Simulation summary

formula & case & functional & remark & result \\
\hline
the reaction Al(CH3)(Cp)* → Al(Cp)* + CH3* on Al-terminated D023-ZrAl3(110) & - & optB88-vdW//rev-vdW-DF2 & the same calculation in rev-vdW-DF2 missed its lab check & E$_{TS}$ − E$_{IS}$, with the adsorbed reactant as initial state 0.07 eV \\
conversion of adsorbed CH$_{3}$CH$_{2}$I to adsorbed C$_{2}$H$_{5}$ plus adsorbed iodine on Ru(0001) covered beforehand by 1.3 COD per nm² & 1.59 nm² cell, cod: 1,5-cyclooctadiene & RPBE//rev-vdW-DF2 & further bonds break past the saddle & E$_{TS}$ − E$_{IS}$, with the adsorbed reactant as initial state 0.17 eV; E$_{a}$,rev (from separately adsorbed products) 1.36 eV \\
dissociation of adsorbed CH$_{3}$CH(CH$_{3}$)OH to adsorbed CH$_{3}$CH(CH$_{2}$)OH and H on Rh(111) with 1.9 preadsorbed acetylacetonate ligands per nm² & 1.57 nm² cell, acac: acetylacetonate & r2SCAN+rVV10//rev-vdW-DF2 & the same calculation in rev-vdW-DF2 missed its lab check on clean surfaces' barriers; the slab's lower magnetic state isn't used & E$_{TS}$ − E$_{IS}$, with the adsorbed reactant as initial state 0.78 eV \\
dissociation step *Mo(CH$_{2}$CHCH$_{2}$)(CO)$_{2}$ → *Mo(CH$_{2}$CHCH$_{2}$)(CO) + *CO on the (111) facet of Mo & - & rev-vdW-DF2 & this method missed its lab check & E$_{TS}$ − E$_{IS}$, with the adsorbed reactant as initial state 0.10 eV \\
dissociation of SiBr$_{3}$Cl* into SiBr$_{2}$Cl* and Br* on the Si-terminated HfSi(210) surface (lattice parameters b < c < a) & - & RPBE//rev-vdW-DF2 & the reactant is unbound in this method, so this means little & E$_{TS}$ − E$_{IS}$, with the adsorbed reactant as initial state 0.24 eV \\
IrF$_{6}$* dissociation to IrF$_{5}$* + F* on NH/Ir(211) with 7.3 NH species/nm² & surface cell area 1.09 nm² & optB88-vdW//rev-vdW-DF2 & the same calculation in rev-vdW-DF2 missed its lab check on clean surfaces' barriers; includes a transfer of charge that depends on the cell, and is probably overstated; the layer rearranges into a higher form than its reference, and a lower one may exist & E$_{TS}$ − E$_{IS}$, with the adsorbed reactant as initial state 0.86 eV \\
the reaction SiH3SiH2* → SiH3* + SiH2* on Si-terminated Mo3Si(110) precovered with 5.9 O per nm² & 1.35 nm² cell & optB88-vdW//rev-vdW-DF2 & the same calculation in rev-vdW-DF2 missed its lab check on clean surfaces' barriers; the layer rearranges into a higher form than its reference, and a lower one may exist; an adsorbate has partly split & E$_{TS}$ − E$_{IS}$, with the adsorbed reactant as initial state 0.39 eV \\
reaction Co(tmeda)* → Co* + tmeda* on Co/Si-terminated CoSi2(110) & tmeda: tetramethylethylenediamine & RPBE//rev-vdW-DF2 & the saddle is mainly another motion than the bond's breaking & E$_{TS}$ − E$_{IS}$, with the adsorbed reactant as initial state 0.49 eV \\
the reaction CH2CCHCC* → CHCCHCC* + H* on Al-terminated NiAl(100) & - & r2SCAN+rVV10//rev-vdW-DF2 & the same calculation in rev-vdW-DF2 missed its lab check & E$_{TS}$ − E$_{IS}$, with the adsorbed reactant as initial state 1.00 eV \\
the reaction Cu(hfac)2* → Cu(hfac)* + hfac* on Al-terminated θ-CuAl2(001) precovered with 21.9 Cu per nm² & 1.83 nm² cell, hfac: hexafluoroacetylacetonate & RPBE//rev-vdW-DF2 & the surface itself rearranges; the layer rearranges into a lower form than its reference; it may split as it lands; counts from the reactant's rearranged layer; the layer is metastable; only an estimate, as no saddle converged & E$_{TS}$ − E$_{IS}$, with the adsorbed reactant as initial state 0.96 eV \\
reaction AlH2(N(CH3)2)* → AlH2* + N(CH3)2* on Al/Cu-terminated η2-CuAl(001) (axes b < c < a) & - & RPBE//rev-vdW-DF2 & - & E$_{TS}$ − E$_{IS}$, with the adsorbed reactant as initial state 0.99 eV; apparent activation energy relative to the gas-phase reactant -0.62 eV \\
reaction Ru(C6H6)(chd)* → Ru(C6H6)* + chd* on Al-terminated RuAl(100) precovered with 16.1 H per nm² & 1.61 nm² cell, chd: 1,3-cyclohexadiene & RPBE//rev-vdW-DF2 & only an estimate, as no saddle converged & E$_{TS}$ − E$_{IS}$, with the adsorbed reactant as initial state 3.63 eV; apparent activation energy relative to the gas-phase reactant 3.56 eV \\
Ti(CH$_{3}$)$_{2}$* → Ti(CH$_{2}$)(CH$_{3}$)* + H* on the Si/Ti-terminated C54-TiSi$_{2}$(131) surface (lattice parameters a < b < c) & - & RPBE//rev-vdW-DF2 & the barrier may be too low, as DFT didn't follow the whole path & E$_{TS}$ − E$_{IS}$, with the adsorbed reactant as initial state 1.06 eV \\
decomposition of surface-bound N$_{2}$H$_{4}$ to surface-bound NH$_{2}$NH and hydrogen adatom on Pt(111) & - & rev-vdW-DF2 & this method missed its lab check & E$_{TS}$ − E$_{IS}$, with the adsorbed reactant as initial state 0.79 eV; apparent activation energy relative to the gas-phase reactant -0.75 eV \\
reaction Ni(CH2CHCH2)(Cp)* → Ni(CH2CCH2)(Cp)* + H* on Si-terminated NiSi2(111) precovered with 7.8 Cl per nm² & surface cell area 1.15 nm² & RPBE//rev-vdW-DF2 & the surface itself rearranges; the layer rearranges into a higher form than its reference, and a lower one may exist & E$_{TS}$ − E$_{IS}$, with the adsorbed reactant as initial state 4.29 eV; apparent activation energy relative to the gas-phase reactant 4.27 eV \\
reaction HfCp2* → Hf(cyclo[CCHCHCHCH])(Cp)* + H* on Hf/N-terminated HfN(100) & - & optB88-vdW//rev-vdW-DF2 & the same calculation in rev-vdW-DF2 missed its lab check & E$_{TS}$ − E$_{IS}$, with the adsorbed reactant as initial state 0.85 eV \\